Computed values

crystal & space group & method & result \\
\hline
C30H24Cl6N4O8Zn2 & P-1 & r²SCAN+rVV10 & mean Bader basin volume (N) 12.1 Å³; mean Bader basin volume (H) 6.2 Å³; mean Bader basin volume (Zn) 10.2 Å³; mean Bader basin volume (C) 9.0 Å³; mean Bader basin volume (O) 15.5 Å³; mean Bader basin volume (Cl) 29.8 Å³ \\
orthorhombic Rb₂TlGeBr₅ & Cmc2₁, #36 & r²SCAN+rVV10 & mean Bader basin volume (Rb) 28.6 Å³; mean Bader basin volume (Tl) 33.6 Å³; mean Bader basin volume (Ge) 19.4 Å³; mean Bader basin volume (Br) 38.9 Å³ \\
tetragonal gold indium aluminum selenide Au₂InAlSe₄ & I4̄, #82 & r²SCAN+rVV10 & mean Bader basin volume (Au) 26.8 Å³; mean Bader basin volume (In) 20.9 Å³; mean Bader basin volume (Al) 6.6 Å³; mean Bader basin volume (Se) 30.8 Å³ \\
orthorhombic intermetallic TiPd₂Pt₅ & Pbam, #55 & r²SCAN & mean Bader basin volume (Ti) 8.8 Å³; mean Bader basin volume (Pd) 14.3 Å³; mean Bader basin volume (Pt) 16.7 Å³ \\
α-NaFeO2-type SrHfN2 & R-3m & r²SCAN & mean Bader basin volume (Sr) 15.9 Å³; mean Bader basin volume (Hf) 11.0 Å³; mean Bader basin volume (N) 15.1 Å³ \\
monoclinic CaMo₂O₂(PO₄)₂ & C2/c, #15 & r²SCAN+U & mean Bader basin volume (Ca) 12.6 Å³; mean Bader basin volume (Mo) 11.2 Å³; mean Bader basin volume (P) 2.7 Å³; mean Bader basin volume (O) 13.9 Å³ \\
monoclinic barium nickel phosphide BaNiP & P2₁/c, #14 & r²SCAN & mean Bader basin volume (Ba) 26.9 Å³; mean Bader basin volume (Ni) 15.8 Å³; mean Bader basin volume (P) 24.8 Å³ \\
monoclinic RbCrUO₆(NO₃) & P2₁/c, #14 & r²SCAN & mean Bader basin volume (Rb) 27.0 Å³; mean Bader basin volume (Cr) 7.4 Å³; mean Bader basin volume (U) 14.7 Å³; mean Bader basin volume (N) 6.1 Å³; mean Bader basin volume (O) 17.5 Å³ \\
rhombohedral intermetallic Sc₄Ir₂PdGa & R3̄m, #166 & r²SCAN & mean Bader basin volume (Sc) 10.3 Å³; mean Bader basin volume (Ir) 27.9 Å³; mean Bader basin volume (Pd) 21.9 Å³; mean Bader basin volume (Ga) 20.3 Å³ \\
KFe2S3 & Cmcm & r²SCAN & mean Bader basin volume (K) 22.5 Å³; mean Bader basin volume (Fe) 11.7 Å³; mean Bader basin volume (S) 30.7 Å³ \\
orthorhombic intermetallic La₂NiCu & Amm2, #38 & r²SCAN & mean Bader basin volume (La) 25.6 Å³; mean Bader basin volume (Ni) 22.9 Å³; mean Bader basin volume (Cu) 22.3 Å³ \\
tetragonal yttrium scandium vanadium oxide YScV₂O₈ & I4̄m2, #119 & r²SCAN & mean Bader basin volume (Y) 11.6 Å³; mean Bader basin volume (Sc) 8.7 Å³; mean Bader basin volume (V) 7.4 Å³; mean Bader basin volume (O) 14.4 Å³ \\